DFT-r2SCAN run on trigonal Fr2KCl3 (space group P-3m1) finished: crystal density = 4.071 g/cm3, average nearest-neighbor distance ⟨dNN⟩ = 3.407 angstrom, a-axis lattice constant = 4.809 angstrom, cell parameter along the c axis = 24.09 angstrom, average distance between Cl and its 6 nearest neighbours = 3.433 angstrom
DFT-r2SCAN run on monoclinic MgLaCuAsP (space group Cm) finished: crystal density = 5.158 g/cm3, average nearest-neighbor distance ⟨dNN⟩ = 2.594 angstrom, a-axis lattice constant = 7.288 angstrom, unit-cell parameter b = 12.63 angstrom, cell parameter along the c axis = 6.981 angstrom, β (conventional cell) = 90.10 deg
DFT-r2SCAN run on triclinic SnGe2Si2 (space group P1) finished: crystal density = 4.467 g/cm3, average nearest-neighbor distance ⟨dNN⟩ = 2.450 angstrom, a-axis lattice constant = 5.756 angstrom, unit-cell parameter b = 5.757 angstrom, cell parameter along the c axis = 14.65 angstrom, average distance between Ge and its 4 nearest neighbours = 2.474 angstrom
DFT-HSE06 run on orthorhombic CdSiSbAs (space group I2_12_12_1) finished: crystal density = 5.190 g/cm3, average nearest-neighbor distance ⟨dNN⟩ = 2.511 angstrom, a-axis lattice constant = 6.064 angstrom, unit-cell parameter b = 6.192 angstrom, cell parameter along the c axis = 11.49 angstrom, average distance between As and its 4 nearest neighbours = 2.546 angstrom
DFT-HSE06 run on orthorhombic Pb2SnSTeSe (space group Cmcm) finished: crystal density = 7.096 g/cm3, average nearest-neighbor distance ⟨dNN⟩ = 2.897 angstrom, a-axis lattice constant = 6.229 angstrom, unit-cell parameter b = 18.62 angstrom, cell parameter along the c axis = 6.229 angstrom, average distance between Se and its 6 nearest neighbours = 3.122 angstrom
DFT-r2SCAN run on AgCuIn2Te2S2 (space group Fmm2) finished: crystal density = 5.508 g/cm3, average nearest-neighbor distance ⟨dNN⟩ = 2.472 angstrom, a-axis lattice constant = 8.394 angstrom, unit-cell parameter b = 8.650 angstrom, cell parameter along the c axis = 11.96 angstrom, average distance between S and its 4 nearest neighbours = 2.494 angstrom
DFT-r2SCAN run on tetragonal TiNiCo2Al10 (space group I4/mmm) finished: crystal density = 3.998 g/cm3, average nearest-neighbor distance ⟨dNN⟩ = 2.468 angstrom, a-axis lattice constant = 5.715 angstrom, cell parameter along the c axis = 12.57 angstrom, average distance between Ti and its 12 nearest neighbours = 2.774 angstrom, average distance between Ni and its 12 nearest neighbours = 2.778 angstrom
HSE06+D3 run on monoclinic Ta3VSe10 (space group Pm) finished: crystal density = 5.080 g/cm3, average nearest-neighbor distance ⟨dNN⟩ = 2.334 angstrom, a-axis lattice constant = 6.476 angstrom, unit-cell parameter b = 4.658 angstrom, cell parameter along the c axis = 14.99 angstrom, β (conventional cell) = 89.99 deg
r2SCAN+rVV10 run on monoclinic Cr2Ga2Se5S (space group Cm) finished: crystal density = 5.101 g/cm3, average nearest-neighbor distance ⟨dNN⟩ = 2.379 angstrom, a-axis lattice constant = 19.18 angstrom, unit-cell parameter b = 3.745 angstrom, cell parameter along the c axis = 6.078 angstrom, β (conventional cell) = 90.82 deg
DFT-PBEsol run on monoclinic Mn3PtNi4 (space group C2/m) finished: crystal density = 10.37 g/cm3, average nearest-neighbor distance ⟨dNN⟩ = 2.474 angstrom, average distance between Mn and its 12 nearest neighbours = 2.565 angstrom
DFT-r2SCAN run on tetragonal La2Ni2Pd4B (space group I4/mmm) finished: crystal density = 9.285 g/cm3, average nearest-neighbor distance ⟨dNN⟩ = 2.318 angstrom, a-axis lattice constant = 5.942 angstrom, cell parameter along the c axis = 8.425 angstrom, mean Ni NN distance = 2.031 angstrom
DFT-r2SCAN run on orthorhombic Zr2ScPt3Zn3 (space group Amm2) finished: crystal density = 10.74 g/cm3, average nearest-neighbor distance ⟨dNN⟩ = 2.672 angstrom, a-axis lattice constant = 3.534 angstrom, unit-cell parameter b = 12.34 angstrom, cell parameter along the c axis = 7.157 angstrom, average distance between Sc and its 11 nearest neighbours = 2.934 angstrom
DFT-r2SCAN run on monoclinic Mo4W2Si3 (space group C2) finished: crystal density = 8.743 g/cm3, average nearest-neighbor distance ⟨dNN⟩ = 2.416 angstrom, a-axis lattice constant = 5.820 angstrom, unit-cell parameter b = 10.19 angstrom, cell parameter along the c axis = 5.354 angstrom, β (conventional cell) = 90.64 deg
DFT-HSE06 run on monoclinic BaSr2Zn3O6 (space group C2) finished: crystal density = 5.304 g/cm3, average nearest-neighbor distance ⟨dNN⟩ = 2.076 angstrom, a-axis lattice constant = 10.03 angstrom, unit-cell parameter b = 5.708 angstrom, cell parameter along the c axis = 6.614 angstrom, β (conventional cell) = 90.78 deg
DFT-r2SCAN run on hexagonal Nb12Al5SiC6 (space group P-62m) finished: crystal density = 6.492 g/cm3, average nearest-neighbor distance ⟨dNN⟩ = 2.343 angstrom, a-axis lattice constant = 5.386 angstrom, cell parameter along the c axis = 13.74 angstrom, average distance between Al and its 12 nearest neighbours = 2.975 angstrom, average distance between Si and its 12 nearest neighbours = 2.947 angstrom
DFT-HSE06 run on monoclinic CsK3Sc2In2O8 (space group C2/m) finished: crystal density = 4.862 g/cm3, average nearest-neighbor distance ⟨dNN⟩ = 2.334 angstrom, a-axis lattice constant = 11.42 angstrom, unit-cell parameter b = 6.580 angstrom, cell parameter along the c axis = 7.373 angstrom, β (conventional cell) = 120.6 deg